Calculations on Ti4Cr2AlC5 in P63/mmc, no. 194 with r2SCAN yield a shear modulus of 146 GPa and a modulus of elasticity in tension of 352 GPa.
Experimentally, PbI2 (CdI2 type, P-3m1) has a shear modulus of 6.59 GPa (298 K, Hill average of single-crystal elastic constants, Brillouin scattering). With r2SCAN, we obtain for PbI2 in Fm-3m, no. 225 a shear modulus of 7 GPa and a modulus of elasticity in tension of 19 GPa.
With r2SCAN, we obtain for Ti2NbSb in P42/mmc, no. 131 a shear modulus of 49 GPa and a modulus of elasticity in tension of 131 GPa.
With r2SCAN, we obtain for Cs8TeSe3 in Pm, no. 6 a shear modulus of 5 GPa and a modulus of elasticity in tension of 13 GPa.
With r2SCAN+U, we obtain for MnTcO3 in R-3, no. 148 a shear modulus of 61 GPa and a modulus of elasticity in tension of 162 GPa.
Calculations on CuMg4O5 in I4/mmm, no. 139 with r2SCAN yield a shear modulus of 115 GPa and a modulus of elasticity in tension of 283 GPa.
With r2SCAN, we obtain for CuScTcS4 in Imm2 a shear modulus of 37 GPa and a modulus of elasticity in tension of 98 GPa.
Calculations on Li2CdGe in Fm-3m, no. 225 with r2SCAN yield a shear modulus of 17 GPa and a modulus of elasticity in tension of 45 GPa.